{"compound": "TiN(111) capped by 1 ML O in the next-layer N positions, with one in three O bearing H", "system": "reaction O-H* + Hf(NMe2)4 → O-Hf(NMe2)3* + HNMe2 (Hf(NMe2)4 = tetrakis(dimethylamido)hafnium) at a full inhibitor layer of 3-hexyne (bound by hexyne + H* → C6H11*; 3.1 per nm²), less one molecule per cell,, 1.62 nm² cell, gas at 10 Pa", "method": "transition-state theory on r2SCAN+rVV10", "remark": "not checked against measurements; from a constrained structure, not a true saddle; with estimated vibrations", "Arrhenius E_a of the reaction from the adsorbed state at 250 °C [eV]": 1.20, "log10 of the first-order pre-exponential factor for reaction of the adsorbed species in s⁻¹ at 250 °C": 9.9, "decadic logarithm of the rate coefficient in s⁻¹ for reaction out of the adsorbed state at 250 °C": -1.7, "log10 of the reactive sticking probability at 250 °C": -16.0}
{"compound": "amorphous WO3 with 4.1 OH per nm² (a model of tungsten's native oxide)", "system": "reaction O-H* + Ru(tmm)(CO)3 → O-Ru(CO)3(tmm·H)* (Ru(tmm)(CO)3 = tricarbonyl(trimethylenemethane)ruthenium) at a full inhibitor layer of 3-hexyne (bound by hexyne + H* → C6H11*; 2.7 per nm²), less one molecule per cell,, 1.46 nm² cell, gas at 10 Pa", "method": "transition-state theory on optB88-vdW//r2SCAN+rVV10", "remark": "not checked against measurements; one patch of a glass that a learned potential made; with estimated vibrations", "Arrhenius E_a of the reaction from the adsorbed state at 250 °C [eV]": 1.24, "decadic logarithm of the rate coefficient in s⁻¹ for reaction out of the adsorbed state at 250 °C": 1.0, "decadic logarithm of the reverse reaction rate constant, k in s⁻¹, at 250 °C": 7.1, "log10 of the forward rate per site in s⁻¹ at 250 °C, ignoring the reverse reaction": -4.8}
{"compound": "(0001) face of beta-Si3N4 with a mixed termination of 6.0 Cl and 6.0 NH per square nanometre", "system": "reaction Cl* + RuO4 → RuO4Cl* (bound by one of its O in the place of that Cl), 1.50 nm² cell, gas at 10 Pa", "method": "transition-state theory on r2SCAN+rVV10", "remark": "this method missed its lab check on sticking probabilities; a lower path may exist", "Arrhenius E_a of the reaction from the adsorbed state at 250 °C [eV]": 1.76, "log10 of the first-order pre-exponential factor for reaction of the adsorbed species in s⁻¹ at 250 °C": 11.4, "decadic logarithm of the rate coefficient in s⁻¹ for reaction out of the adsorbed state at 250 °C": -5.5, "decadic logarithm of the reverse reaction rate constant, k in s⁻¹, at 250 °C": -0.9, "log10 of the forward rate per site in s⁻¹ at 250 °C, ignoring the reverse reaction": -14.6}
{"compound": "bare ruthenium(0001)", "system": "reaction Ru(EtCp)2 → C14H17Ru* + H* (by C-H scission; Ru(EtCp)2 = bis(ethylcyclopentadienyl)ruthenium) at a full inhibitor layer of (tert-butyl)(dimethylamino)dimethylsilane (bound by SiMe2(tBu)(NMe2) → SiC8H20N* + ½ H2; 1.9 per nm²), 1.57 nm² cell, gas at 10 Pa", "method": "transition-state theory on r2SCAN+rVV10", "remark": "not checked against measurements; an unconfirmed saddle; the inhibitors move aside, over an unknown barrier; with estimated vibrations", "Arrhenius E_a of the reaction from the adsorbed state at 250 °C [eV]": 1.58, "log10 of the first-order pre-exponential factor for reaction of the adsorbed species in s⁻¹ at 250 °C": 12.8, "decadic logarithm of the rate coefficient in s⁻¹ for reaction out of the adsorbed state at 250 °C": -2.4, "decadic logarithm of the reverse reaction rate constant, k in s⁻¹, at 250 °C": 6.5, "log10 of the reactive sticking probability at 250 °C": -13.5}